First-principles data

Crystal	Symmetry	System	Functional	Remark	Result
(Y, Ti)-codoped ZrO2 in the antipolar Pbca structure (6.25% and 3.12% cation substitution, respectively, with compensating vacancies at 1.56% of O sites)	-	zero pressure, one Zr29Y2TiO63 SQS	HSE06 on r²SCAN+rVV10 geometries	not checked against measurements	highest occupied level relative to that of the polar Pca2_1 phase, aligned at the anions -0.17 eV; conduction-band-minimum shift from the polar Pca21 phase's value, anion-aligned 0.33 eV
zinc-blende GeSi	F-43m, No. 216	La substitutional on Si	r²SCAN	-	Q_Bader(La), q = +1 1.43 e; Q_Bader(La), q = 0 1.45 e; Q_Bader(La), q = -1 1.47 e
oxygen vacancy in 10:1:1 amorphous In-Ga-Zn oxide (In:Ga:Zn cation ratio)	-	sample #5 (177 atoms), Fermi level at the CBM, relative to ½O2	DD-PBE0	a learned potential made the glass; not checked against measurements	sum of the lowest formation energy and the long-range migration barrier, charge +2 2.98 eV
a-HfO2 with an OH site density of 6.7 sites/nm²	-	reaction O-H* + Hf(OtBu)4 → O-Hf(OtBu)3* + tBuOH (Hf(OtBu)4 = tetrakis(tert-butoxo)hafnium) at a full inhibitor layer of butanethiol (bound by BuSH + OH* → C4H9S* + H2O; 3.3 per nm²), less one molecule per cell,, surface cell area 1.19 nm², p = 10 Pa	transition-state theory on rev-vdW-DF2//r²SCAN+rVV10	not checked against measurements; an unconfirmed saddle; one patch of a glass that a learned potential made; with estimated vibrations	log10 k_r (reverse reaction, k_r in s⁻¹) at 250 °C 11.9; log10 of the fraction of impinging molecules that react at 250 °C -7.2